First-principles data

amorphous InGaZnO4 with a low mass density of 5.53 g cm⁻³, In atom (neighbours O at 2.05, 2.05, 2.09, 2.13 and 2.46 Å; nearest metal In at 3.28 Å; 4.41 Å from the defect) at interstitial H (charge 0; as H on metal; nearest metals Zn at 1.8 Å, In at 2.2 Å, In at 3.0 Å, Zn at 3.1 Å and Zn at 3.3 Å); DFT-r2SCAN (remark: a learned potential made the glass; the structure isn't a minimum in HSE06; this method's Ga and In couplings were 30 to 70% too small in two measured radicals; the isotropic part lacks core polarization; this form is never the stable one in HSE06); isotropic hyperfine interaction with the indium-115 nucleus: -77.5 MHz; ¹¹⁵In HFCC (smallest-magnitude principal component): -72.6 MHz; ¹¹⁵In hyperfine interaction along the principal axis of second-strongest coupling: -79.1 MHz; principal hyperfine parameter Aii of ¹¹⁵In (largest in magnitude): -80.7 MHz